- YPt2Al3 (P6/mmm): PBEsol D(E) averaged from about 0.2 eV below to about 0.2 eV above E<sub>F</sub> 0.410 states/eV per atom, isotropic shear modulus μ (Hill approximation) 74.28 GPa, Young's modulus (Voigt–Reuss–Hill average) 189.5 GPa, elastic constant C<sub>11</sub> 214.6 GPa, elastic constant C<sub>12</sub> 82.47 GPa, elastic constant C<sub>13</sub> 96.16 GPa
- CuMo<sub>4</sub>Pt<sub>3</sub> (Cmm2), on the lattice of Mo4Pt3Ag: r2SCAN+rVV10 D(E) averaged from about 0.2 eV below to about 0.2 eV above E<sub>F</sub> 0.644 states/eV per atom
- Hf<sub>2</sub>S<sub>3</sub>Te (P3m1): vdW-DF-C09 D(E) averaged from about 0.2 eV below to about 0.2 eV above E<sub>F</sub> 0.242 states/eV per atom
- AlMg<sub>3</sub>Sc<sub>3</sub>Zn<sub>2</sub> (P-62m), on the lattice of Mg3Y3Zn2Al: PBEsol D(E) averaged from about 0.2 eV below to about 0.2 eV above E<sub>F</sub> 0.652 states/eV per atom
- Ga2Al2AsSb3 (P3m1): BLYP D(E) averaged from about 0.2 eV below to about 0.2 eV above E<sub>F</sub> 0.045 states/eV per atom
- Pt<sub>3</sub>W (Pmmm): SG4 D(E) averaged from about 0.2 eV below to about 0.2 eV above E<sub>F</sub> 0.631 states/eV per atom, Fermi-surface average of v<sub>F</sub> 5.762 10⁵ m/s
- Hf2ZrAg (P4/mmm): r2SCAN+rVV10 D(E) averaged from about 0.2 eV below to about 0.2 eV above E<sub>F</sub> 0.740 states/eV per atom, Fermi-surface average of v<sub>F</sub> 3.052 10⁵ m/s
- TaS<sub>2</sub> (tantalum disulfide) (R-3m): rVV10 D(E) averaged from about 0.2 eV below to about 0.2 eV above E<sub>F</sub> 0.552 states/eV per atom, Fermi-surface average of v<sub>F</sub> 4.842 10⁵ m/s
- Al<sub>2</sub>Rh (Pmmm): HSE06 D(E) averaged from about 0.2 eV below to about 0.2 eV above E<sub>F</sub> 0.264 states/eV per atom
- FeRh<sub>2</sub>Ta<sub>3</sub> (P4/mmm): HSE06 D(E) averaged from about 0.2 eV below to about 0.2 eV above E<sub>F</sub> 0.663 states/eV per atom
- LaRuSi<sub>3</sub> (I4mm): HSE06 D(E) averaged from about 0.2 eV below to about 0.2 eV above E<sub>F</sub> 0.293 states/eV per atom
- AlHfRhRu (F-43m): LAK D(E) averaged from about 0.2 eV below to about 0.2 eV above E<sub>F</sub> 0.055 states/eV per atom
- EuAgSn3 (I4mm): HSE06 D(E) averaged from about 0.2 eV below to about 0.2 eV above E<sub>F</sub> 0.264 states/eV per atom, spin polarisation near the Fermi level 6.45 %, largest local magnetic moment (spin contribution) 7.041 μ_B
- B19 PtV, -1.6% uniaxial strain along [010]: r2SCAN+SOC D(E) averaged from about 0.2 eV below to about 0.2 eV above E<sub>F</sub> 0.952 states/eV per atom, Fermi-surface average of v<sub>F</sub> 3.170 10⁵ m/s, strain energy 5.905 meV per atom, uniaxial stress σ (positive in tension) -8.586 GPa
- Hf3S2SeTe3 (R3), -3% biaxial strain in the (0001) plane, other dimensions held: r2SCAN+D3(BJ) D(E) averaged from about 0.2 eV below to about 0.2 eV above E<sub>F</sub> 0.215 states/eV per atom, strain energy 18.84 meV per atom, mean in-plane stress (negative in compression) -3.947 GPa
- BGaNSb (P3m1): TM D(E) averaged from about 0.2 eV below to about 0.2 eV above E<sub>F</sub> 0.133 states/eV per atom, intraband plasma energy for polarisation parallel to the basal plane 3.076 eV, direction-averaged ρλ 39.76 10⁻¹⁶ Ω m², (ρλ)_ab 31.61 10⁻¹⁶ Ω m²
- Pd<sub>2</sub>PtTi (Cmcm): LDA D(E) averaged from about 0.2 eV below to about 0.2 eV above E<sub>F</sub> 0.359 states/eV per atom
- Mo<sub>2</sub>P<sub>3</sub> (P-6m2), +2.25% biaxial strain in the (0001) plane: WC D(E) averaged from about 0.2 eV below to about 0.2 eV above E<sub>F</sub> 0.206 states/eV per atom
- Au<sub>2</sub>CuInPd (P3m1): rev-vdW-DF2 D(E) averaged from about 0.2 eV below to about 0.2 eV above E<sub>F</sub> 0.415 states/eV per atom
- Au<sub>2</sub>Nb<sub>3</sub> (I4/mmm), +1.5% uniaxial strain along [100]: PBEsol D(E) averaged from about 0.2 eV below to about 0.2 eV above E<sub>F</sub> 0.672 states/eV per atom, strain energy 1.654 meV per atom, uniaxial stress σ (positive in tension) 1.911 GPa
- AuMg<sub>2</sub>Rh (P4/mmm): mBEEF D(E) averaged from about 0.2 eV below to about 0.2 eV above E<sub>F</sub> 0.261 states/eV per atom
- Pt<sub>2</sub>Ru (I4/mmm): HSE06 D(E) averaged from about 0.2 eV below to about 0.2 eV above E<sub>F</sub> 1.034 states/eV per atom, Fermi-surface average of v<sub>F</sub> 4.751 10⁵ m/s
- CaPt<sub>3</sub>SrZn (R3m): r2SCAN+SOC D(E) averaged from about 0.2 eV below to about 0.2 eV above E<sub>F</sub> 0.280 states/eV per atom
- beta-molybdenum digermanide, +4.5% shear strain between [001] and [100]: rVV10 D(E) averaged from about 0.2 eV below to about 0.2 eV above E<sub>F</sub> 0.307 states/eV per atom, Fermi-surface average of v<sub>F</sub> 3.819 10⁵ m/s, strain energy 12.60 meV per atom, tangential stress 5.684 GPa